- InGa3SbAs3 in Amm2, at 2 GPa: SevenNet-l3i5 (machine-learned potential) (remark: without LO-TO splitting) maximum zone-center phonon frequency (no LO-TO splitting) 224 cm⁻¹
- orthorhombic Mn2InGa2 in Cmmm: HISS (remark: not the ground state; doubtful: it relaxed to a cell whose proportions differ from the given one's by over 8%) calculated band gap 0.00 eV
- TiZrMo2Si2 in I4mm: N12 ΔH_f -0.74 eV/atom
- rhombohedral ordered In0.4Ga0.6P0.4Sb0.6 in R3m: PBEsol K_0 55 GPa
- Ti2Ge5C7 in R3m: PBEsol static relative permittivity 16.4
- monoclinic AlInSi2O7 in C2: LDA electron effective mass m* 0.45 m0
- NiAs-type BaO in P63/mmc, +2.4% uniaxial strain along [1-100], other dimensions held: r²SCAN static relative permittivity 26.4 [experiment: unstrained BaO (Fm-3m): static permittivity 34 (298 K)]
- tetragonal VW3 in P4/mmm: PBEsol K_0 295 GPa
- hexagonal ordered Si0.5Sn0.5 in P-6m2: HSE06 calculated lowest direct band-gap energy E_dir 0.714 eV
- trigonal Ru5Ge in P-3m1: PBEsol+DMFT largest persistent d-electron local moment in the paramagnet 0.253 μB, highest instantaneous on-site magnetic moment of the d electrons 1.630 μB, mass enhancement factor 1.267
- ScInN2 in R3m: PBEsol calculated lowest direct band-gap energy E_dir 1.333 eV
- orthorhombic ordered Cd0.25Zn0.75Se0.25S0.75 in Amm2: PBEsol ΔH_f -0.71 eV/atom